Simulation summary

A-La2O3, Fe_La center, N↑ − N↓ equivalent to 6 μB at q = +3 and 7 μB at q = +2, higher-lying local minimum at q = +3 / HSE06 (remark: the same atoms are lower as another defect; may be a broken-symmetry spin state; the host itself traps this carrier about as well) / charge-state transition level (3+/2+) referenced to the VBM: 0.45 eV / charge-state transition level (3+/2+) under the CBM: 4.79 eV
ordered GeSe0.25S0.75 (No. 2), O_S center, alloy with ordered site occupancy, 2i crystallographic site with 3 adjacent germanium atoms, 2.43 Å away on average / r²SCAN+rVV10 with HSE06 band edges (remark: a charge may not be stable) / charge-state transition level (0/2-) referenced to the VBM: 1.46 eV / charge-state transition level (0/2-) under the CBM: 0.16 eV
hafnon (HfSiO4), N_i center / HSE06 (remark: a lower state may be missing; an unsure finite-size correction; the carriers may be the host's own; a charge may not be stable; the host's gap may be too narrow; the guest may have taken a host atom's site; this method missed its lab check) / charge-state transition level (5+/3+) referenced to the VBM: 0.42 eV / charge-state transition level (5+/3+) under the CBM: 6.83 eV
β-Ga2O3 (No. 12), Li_Ga-Ca_Ga pair, most stable geometry for each charge state / HSE06 (remark: not checked against measurements) / charge-state transition level (0/1-) referenced to the VBM: 1.65 eV / d(ET − EV)/dp, 0/-1 level: -16 meV/GPa / pressure coefficient of the depth of the (0/-1) charge transition level below the conduction band edge: 62 meV/GPa
alpha-quartz SiO2, V_O-C_Si pair, N↑ − N↓ equivalent to 0 μB at q = +2 and 1 μB at q = +1, higher-lying local minimum at q = +1 / r2SCAN (remark: one charge is never the lowest (negative U); an unsure charge correction; this method missed its lab check) / charge-state transition level (2+/1+) referenced to the VBM: 3.50 eV / charge-state transition level (2+/1+) under the CBM: 3.11 eV
Si2N2O (Cmc21), N on O's site next to a vacancy of O, in its lowest form at each charge / r2SCAN (remark: not checked against measurements) / charge-state transition level (0/1-) referenced to the VBM: 1.46 eV / d(ET − EV)/dp, 0/-1 level: 7 meV/GPa / pressure coefficient of the depth of the (0/-1) charge transition level below the conduction band edge: 59 meV/GPa
3R-MoS2, Li_Mo center / G₀W₀@r²SCAN + r²SCAN+rVV10 relaxation energies (remark: a charge may not be stable; an unsure finite-size correction; not converged with the cell's size; not checked against measurements) / charge-state transition level (2-/3-) referenced to the VBM: 1.44 eV
4H-SiC (No. 186), Ti_Si-Mg_Si pair, both on k sites of Si, spin moment 2 μB in charge state 0 and 1 μB in charge state -1 / r2SCAN (remark: the spin is unsure; this method missed its lab check) / charge-state transition level (0/1-) referenced to the VBM: 0.38 eV / charge-state transition level (0/1-) under the CBM: 2.23 eV
rhombohedral TiBaO3 (No. 160), N_O center / r²SCAN with HSE06 band edges (remark: the host's gap is unsure; this method missed its lab check) / charge-state transition level (4+/3+) referenced to the VBM: 1.08 eV / charge-state transition level (4+/3+) under the CBM: 2.88 eV / charge-state transition level (3+/1+) referenced to the VBM: 1.49 eV / charge-state transition level (3+/1+) under the CBM: 2.47 eV
monoclinic HfO2 (No. 14), Li_i-Lu_Hf pair, most stable geometry for each charge state / HSEsol (remark: not checked against measurements) / charge-state transition level (1+/0) referenced to the VBM: 0.22 eV / d(ET − EV)/dp, +1/0 level: 2 meV/GPa / pressure coefficient of the depth of the (+1/0) charge transition level below the conduction band edge: 9 meV/GPa
wurtzite AlN (P63mc), Ga on Al's site next to interstitial N, in its lowest form at each charge / r2SCAN (remark: not checked against measurements) / charge-state transition level (2+/1+) referenced to the VBM: 0.09 eV / d(ET − EV)/dp, +2/+1 level: -5 meV/GPa / pressure coefficient of the depth of the (+2/+1) charge transition level below the conduction band edge: 48 meV/GPa
BiSbTe3 (No. 10), Nb_Bi center, ordered alloy / DD-RSH-CAM (remark: an unsure finite-size correction; spin-orbit coupling matters here, and is left out; less sure for a partly filled d or f shell; a charge may not be stable; this method missed its lab check) / charge-state transition level (2+/1+) referenced to the VBM: 0.02 eV / charge-state transition level (2+/1+) under the CBM: 0.45 eV / charge-state transition level (1+/0) referenced to the VBM: 0.17 eV / charge-state transition level (1+/0) under the CBM: 0.31 eV / charge-state transition level (0/1-) referenced to the VBM: 0.39 eV / charge-state transition level (0/1-) under the CBM: 0.08 eV
alpha-Al2O3, Si_Al-Mg_Al pair, most stable geometry for each charge state / DD-r²SCAN (remark: the pair may not be bound; its two charges lie on unlike sites or axes; not checked against measurements) / charge-state transition level (0/2-) referenced to the VBM: 8.75 eV / d(ET − EV)/dp, 0/-2 level: 40 meV/GPa / pressure coefficient of the depth of the (0/-2) charge transition level below the conduction band edge: 10 meV/GPa
B-Nb2O5, Ni_i center / DD-RSH-CAM (remark: a lower state may be missing; less sure for a partly filled d or f shell; this method missed its lab check) / charge-state transition level (4+/3+) referenced to the VBM: 0.70 eV / charge-state transition level (4+/3+) under the CBM: 4.11 eV / charge-state transition level (3+/2+) referenced to the VBM: 1.05 eV / charge-state transition level (3+/2+) under the CBM: 3.77 eV
zinc-blende GaSb, Ba_Ga center / r²SCAN+rVV10 with HSE06 band edges (remark: an unsure finite-size correction; not converged with the cell's size; spin-orbit coupling matters here, and is left out; a charge may not be stable; this method missed its lab check) / charge-state transition level (1+/0) referenced to the VBM: 0.18 eV / charge-state transition level (1+/0) under the CBM: 0.69 eV / charge-state transition level (0/1-) referenced to the VBM: 0.38 eV / charge-state transition level (0/1-) under the CBM: 0.50 eV
ordered Mg0.75Cd0.25Te (No. 215), Nb_Cd center, ordered alloy / HSE06 (remark: spin-orbit coupling matters here, and is left out; less sure for a partly filled d or f shell; the host's gap may be too narrow) / charge-state transition level (1+/0) referenced to the VBM: 1.85 eV / charge-state transition level (1+/0) under the CBM: 0.90 eV
alpha-Bi2Te3, Be_Bi center / r²SCAN+rVV10 with HSE06 band edges + a hydrogenic model with r²SCAN's band mass (remark: spin-orbit coupling matters here, and is left out; this method missed its lab check) / charge-state transition level (0/1-) referenced to the VBM: 0.00 eV / charge-state transition level (0/1-) under the CBM: 0.84 eV
ordered Mg0.5Zn0.5Se (No. 115), Ge_Mg center, ordered alloy / DD-RSH-CAM (remark: a charge may not be stable) / charge-state transition level (2+/1+) referenced to the VBM: 1.93 eV / charge-state transition level (2+/1+) under the CBM: 1.82 eV / charge-state transition level (1+/0) referenced to the VBM: 2.11 eV / charge-state transition level (1+/0) under the CBM: 1.64 eV
rutile SnO2, Ni_Sn center, net spin moment: 3 μB for charge -1, 2 μB for charge -2 / HISS (remark: the spin is unsure; this method missed its lab check) / charge-state transition level (1-/2-) referenced to the VBM: 2.22 eV / charge-state transition level (1-/2-) under the CBM: 1.83 eV
ordered In0.25Al0.75P (No. 215), Pt_i center, ordered alloy / G₀W₀@r²SCAN + r²SCAN relaxation energies (remark: a lower state may be missing; spin-orbit coupling matters here, and is left out; less sure for a partly filled d or f shell; a charge may not be stable; the host's gap may be too narrow; not converged with the cell's size; not checked against measurements) / charge-state transition level (2+/1+) referenced to the VBM: 0.24 eV
cristobalite-like GeSe2 (No. 122), P_i center / DD-RSH-CAM (remark: a lower state may be missing; the guest may have taken a host atom's site; this method missed its lab check) / charge-state transition level (3+/1+) referenced to the VBM: 0.34 eV / charge-state transition level (3+/1+) under the CBM: 2.52 eV / charge-state transition level (1+/1-) referenced to the VBM: 1.30 eV / charge-state transition level (1+/1-) under the CBM: 1.55 eV
Se replacing one S atom in isolated 1L puckered SnS / r²SCAN+rVV10 (remark: an unsure charge correction; such values missed their lab check) / charge-state transition level (0/2-) referenced to the VBM: 2.20 eV / charge-state transition level (0/2-) under the CBM: -0.33 eV / ε(0/-2) vs. vacuum: -2.75 eV / charge-state transition level (2+/0) referenced to the VBM: -0.31 eV / charge-state transition level (2+/0) under the CBM: 2.18 eV / ε(+2/0) vs. vacuum: -5.26 eV
ordered AlSb0.75As0.25 (No. 215), Pd_Al center, ordered alloy / r²SCAN+rVV10 with HSE06 band edges (remark: spin-orbit coupling matters here, and is left out; less sure for a partly filled d or f shell) / charge-state transition level (1+/0) referenced to the VBM: 0.34 eV / charge-state transition level (1+/0) under the CBM: 1.08 eV / charge-state transition level (0/1-) referenced to the VBM: 0.73 eV / charge-state transition level (0/1-) under the CBM: 0.69 eV
2H-MoTe2, Ge_Mo center / HSE06 (remark: not converged with the cell's size) / charge-state transition level (1+/0) referenced to the VBM: 0.25 eV / charge-state transition level (1+/0) under the CBM: 0.95 eV / charge-state transition level (0/1-) referenced to the VBM: 0.63 eV / charge-state transition level (0/1-) under the CBM: 0.57 eV